Calculated properties

| Formula | Space group | Case | Functional | Remark | Result |
|---|---|---|---|---|---|
| Pb$_5$S$_3$Se$_2$ | R$\bar{3}$m | - | r2SCAN meta-GGA | - | lattice constant a 4.282 Å; lattice constant c 52.43 Å; density 7.721 g/cm³; mean distance to the nearest neighbour 3.019 Å; shortest distance from S to its first shell of neighbours 2.996 Å; longest distance from S to its first shell of neighbours 3.000 Å |
| KLiS | P4/nmm | - | PBE0@PBE | - | calculated band gap 4.98 eV |
| Ca3Al2As4 | C2/c | -2.4% biaxial strain in the (010) plane | GGA-PBEsol | without LO-TO splitting | top optical phonon 376 cm-1 |
| SrAgAl6 | P4/mmm | - | r2SCAN-L | - | volume 20.6 Å³/atom |
| NaAgHgGeSSe$_3$ | P1 | -2% biaxial strain in the (010) plane | PET-OMat-S (machine-learned potential) | - | volume 27.1 Å³/atom |
| ScInN2 | R3m | - | GGA-PBEsol | - | energy of formation -0.87 eV/atom |
| La$_3$SbBiAs | C2/c | at 1 GPa | PET-MAD-S 1.6 (machine-learned potential) | without LO-TO splitting | top optical phonon 143 cm-1 |
| Ba$_3$O$_2$Te | P$\bar{3}$m1 | - | r2SCAN meta-GGA | - | energy of formation -2.39 eV/atom |
| VZr$_2$S$_3$Se$_3$ | P3m1 | - | rVV10 | - | density of states within about 0.2 eV of the Fermi level 0.279 states/eV per atom; spin polarisation near the Fermi level 71.98 %; shear modulus (Hill average) 22.47 GPa; Young's modulus (Hill average) 56.40 GPa; elastic constant C11 110.9 GPa; elastic constant C12 31.79 GPa |
| Ag$_2$In$_3$Sn | Fmm2 | - | r2SCAN-L | - | volume 23.2 Å³/atom |
| AgInSnTe$_4$ | I$\bar{4}$ | - | r2SCAN meta-GGA | - | hole mass (harmonic mean over directions) 0.225 m_e |
| PdTeBr$_2$ | P2$_1$/m | - | HSE06+D3(BJ) | - | calculated band gap 0.68 eV |